Computed values

Zn2Cd2SSe2Te [Cm] was studied in HSE06, where its mean interatomic distance between zinc and its 4 nearest neighbouring atoms equals 2.481 Å and its mean interatomic distance between cadmium and its 4 nearest neighbouring atoms equals 2.692 Å.
Within HSE06, Zn4SeS2Te [Cm] is found to have a mean interatomic distance between zinc and its 4 nearest neighbouring atoms of 2.464 Å.
Within r2SCAN, InCdZnPN₄ [Pc] is found to have a mean interatomic distance between zinc and its 4 nearest neighbouring atoms of 2.039 Å and a mean interatomic distance between cadmium and its 4 nearest neighbouring atoms of 2.237 Å.
Within r2SCAN, ZnBeCd₂S₂Se₂ [Pm] is found to have a mean interatomic distance between zinc and its 4 nearest neighbouring atoms of 2.421 Å and a mean interatomic distance between beryllium and its 4 nearest neighbouring atoms of 2.264 Å.